compound & system & functional & remark & result \\
\hline
methylated a-SiO₂ representing SiOCH, with surface densities of 2.8 nm⁻² for Si-CH₃ and 1.4 nm⁻² for OH & bis(N,N'-diisopropylacetamidinato)cobalt adsorbed on a full inhibitor layer of (dimethylamino)trimethylsilane (bound by SiMe3(NMe2) + H* → SiC3H9* + C2H7N; 0.7 per nm²), A = 1.45 nm² per cell & HSE06-D3(BJ)//r2SCAN+rVV10 & not checked against measurements; one patch of a glass that a learned potential made; the slab may have a lower form & energy change on adsorption of the intact molecule (negative if bound) -0.95 eV \\
pristine (100) surface of TiN & H2 adsorbed on a full inhibitor layer of benzotriazole (bound by benzotriazole → C6H4N3* + ½ H2; 5.0 per nm²), A = 1.78 nm² per cell & rev-vdW-DF2//r2SCAN+rVV10 & r2SCAN+rVV10 missed its lab check on layers' densities and losses & energy change on adsorption of the intact molecule (negative if bound) -0.12 eV \\
aminated m-HfO₂(001) (3.8 μ-NH₂ and 3.8 μ-OH per nm²) & reaction O-H* + MoF6 → O-MoF5* + HF, A = 1.06 nm² per cell & HSE06-D3(BJ)//r2SCAN+rVV10 & not checked against measurements; the slab has a lower form & E(adsorbed products) − E(separated reactants) -0.82 eV; energy of the separated products relative to the separated reactants -0.24 eV; reaction energy for desorption of the gaseous product 0.59 eV \\
clean W(110) surface & reaction HfCl4 → HfCl3* + Cl* at a full inhibitor layer of imidazole (bound by imidazole → C3H3N2* + ½ H2; 6.1 per nm²), A = 1.48 nm² per cell & r2SCAN+rVV10 & the inhibitors move aside, over an unknown barrier & d_TS(Hf–Cl), reacting atoms 3.37 Å; d_TS(Cl–W), reacting atoms 2.81 Å \\
clean Cu(100) surface & reaction Ru(tmm)(CO)3 → C7H5O3Ru* + H* (by C-H scission; Ru(tmm)(CO)3 = tricarbonyl(trimethylenemethane)ruthenium), A = 1.01 nm² per cell & rev-vdW-DF2//r2SCAN+rVV10 & not checked against measurements & E(adsorbed products) − E(separated reactants) -0.10 eV \\
clean Mo(110) surface & reaction MoO2Cl2 → MoO2Cl* + Cl* at a full inhibitor layer of (dimethylamino)dimethyl(octyl)silane (bound by SiMe2(nOct)(NMe2) → SiC12H28N* + ½ H2; 2.6 per nm²), less one molecule per cell,, 1.54 nm² supercell, gas pressure 10 Pa & transition-state theory on r2SCAN+rVV10 & not checked against measurements; from a constrained structure, not a true saddle; the adsorbed precursor is ionized, so this holds only at about one per cell; the top may be a constrained point on the way into the layer; with estimated vibrations & log10 of the frequency factor for reaction of the adsorbed molecule in s⁻¹ at 400 °C 11.8 \\
clean Ru(0001) surface & reaction TiBr4 → TiBr3* + Br* at a full inhibitor layer of aniline (bound by aniline → C6H6N* + ½ H2; 1.9 per nm²), less one molecule per cell,, 1.57 nm² supercell, gas pressure 10 Pa & transition-state theory on r2SCAN+rVV10 & not checked against measurements; from a constrained structure, not a true saddle; other bonds change too; with estimated vibrations & log k_b (base 10, backward reaction, s⁻¹) at 400 °C 9.3 \\
amorphous Al2O3 with 7.2 F per nm² & reaction F* + HfCl4 → Cl* + HfFCl3 at a full inhibitor layer of (dimethylamino)trimethylsilane (bound by SiMe3(NMe2) → SiMe3(NMe2)*; 0.9 per nm²), 1.11 nm² cell & optB88-vdW//r2SCAN+rVV10 & not checked against measurements; from a constrained structure, not a true saddle; one patch of a glass that a learned potential made; the slab has a lower form & transition-state energy relative to the separated reactants -0.75 eV; reaction barrier from the adsorbed state 0.66 eV; transition-state energy difference between the inhibited and uninhibited surfaces (inhibited − uninhibited, each at its best site) -0.05 eV \\
a-Si₃N₄ surface bearing 4.3 NH₂ groups and 4.3 NH groups per nm² & tetrakis(dimethylamido)hafnium adsorbed on a full inhibitor layer of octylphosphonic acid (bound by OctPO3H2 + NH2* → PC8H18O3* + NH3; 4.3 per nm²), A = 1.16 nm² per cell & ωB97M-V//r2SCAN+rVV10 & not checked against measurements; one patch of a glass that a learned potential made; the slab has a lower form & energy change on adsorption of the intact molecule (negative if bound) -0.73 eV \\
OH-terminated wz-CoO(0001), 5.7 bridge-bonded OH per nm², a model for cobalt's native oxide & reaction Ru(cymene)(chd) → Ru(cymene)* + chd (Ru(cymene)(chd) = (1,3-cyclohexadiene)(p-cymene)ruthenium), A = 1.40 nm² per cell & rev-vdW-DF2//r2SCAN+rVV10 & not checked against measurements; this method nearly closes the oxide's gap & E(adsorbed products) − E(separated reactants) -0.19 eV \\
bare Pt(111) & reaction Hf(NMe2)4 → C8H23HfN4* + H* (by C-H scission; Hf(NMe2)4 = tetrakis(dimethylamido)hafnium) at a full inhibitor layer of butanal (bound by butanal → C4H7O* + ½ H2; 5.4 per nm²), 1.67 nm² cell, gas at 10 Pa & transition-state theory on optB88-vdW//r2SCAN+rVV10 & not checked against measurements; a product has no bond to the surface, and might desorb; an unconfirmed saddle; the inhibitors move aside, over an unknown barrier; the reference layer relaxed to a lower form; with estimated vibrations & log k_b (base 10, backward reaction, s⁻¹) at 250 °C 7.3 \\